Calculated properties

Calculations on Mn3CoTi2O8 in I212121 with PBE+U yield a net magnetic moment of 0.14 μB per atom.

Calculations on Co4N in Pm-3m with r2SCAN yield a net magnetic moment of 1.35 μB per atom.

Calculations on rhombohedral Li2MnV3O8 in R3m, No. 160 (at 2 GPa, started as R3m) with PBE yield a net magnetic moment of 0.57 μB per atom.

Calculations on Fe2O3 in R-3c (+1.5% uniaxial strain along [1-100], other dimensions held) with PBE yield a net magnetic moment of 0.40 μB per atom. Experimentally, unstrained Fe2O3 (α (hematite), R-3c) has a saturation moment per atom of 0.002 μB (in a saturating field, along perpendicular to [111], weak ferromagnetic moment of canted antiferromagnet).

With PBEsol, we obtain for cubic KLaFeBiO6 in F-43m, No. 216 a net magnetic moment of 0.29 μB per atom.

With PBE, we obtain for KGdCr2O6 in P4/mmm (-1.5% biaxial strain in the (001) plane) a net magnetic moment of 1.10 μB per atom.

Calculations on rhombohedral Cr2CN in R-3m, No. 166 (spins alternating (0001) planes) with AM05 yield a net magnetic moment of 0.00 μB per atom.

Calculations on triclinic Fe2CrSi2O8 in P-1, No. 2 with r2SCAN yield a net magnetic moment of 0.03 μB per atom.

Calculations on CoRh2O4 in Fd-3m with PW91 yield a net magnetic moment of 0.43 μB per atom.

With LDA+U, we obtain for K2NiF4 in I4/mmm (+2.25% shear strain between [100] and [001]) a net magnetic moment of 0.00 μB per atom.

Calculations on trigonal SrNi2Ge2O8 in P-3c1, No. 165 with r2SCAN yield a net magnetic moment of 0.00 μB per atom.

Calculations on monoclinic Sr2SnRuO6 in C2/m, No. 12 with PBEsol yield a net magnetic moment of 0.20 μB per atom.

With r2SCAN, we obtain for Cs4Mn3HgF12 in R-3m a net magnetic moment of 0.25 μB per atom.

With PBEsol, we obtain for rhombohedral FeCo in R-3m, No. 166 (on the lattice of FePd) a net magnetic moment of 2.27 μB per atom. Measurements on unstrained FeCo (CuZn type, Pm-3m) find a saturation moment per atom of 2.35 μB (0 K, ordered state).

With PBEsol, we obtain for tetragonal FePt2Ni in P4/mmm, No. 123 (+3% biaxial strain in the (110) plane, other dimensions held) a net magnetic moment of 1.22 μB per atom.

With WC, we obtain for rhombohedral CoCdO2 in R-3m, No. 166 (on the lattice of CoNiO2) a net magnetic moment of 0.71 μB per atom.

Calculations on rhombohedral Cr3FeO6 in R3, No. 146 (-2% biaxial strain in the (0001) plane) with PBE yield a net magnetic moment of 0.20 μB per atom.

Calculations on monoclinic Ba2Fe3O5 in P2/m, No. 10 with PBE+U yield a net magnetic moment of 0.00 μB per atom.

Calculations on Fe2CoNi in Fm-3m (at 3 GPa) with vdW-DF-cx yield a net magnetic moment of 1.95 μB per atom.

Calculations on GdScO3 in Pnma (+1% biaxial strain in the (001) plane) with LAK yield a net magnetic moment of 1.40 μB per atom.

Calculations on Zr4CrC2N3 in I4/mmm with PBEsol yield a net magnetic moment of 0.26 μB per atom.

Calculations on trigonal PtNiCu in P3m1, No. 156 with r2SCAN yield a net magnetic moment of 0.30 μB per atom.

Calculations on tetragonal Fe2PtPd in P4/mmm, No. 123 (spins ferromagnetic) with PW91 yield a net magnetic moment of 1.61 μB per atom.

Calculations on Fe3N4 in Fd-3m (on the lattice of Fe3O4) with LDA yield a net magnetic moment of 0.16 μB per atom.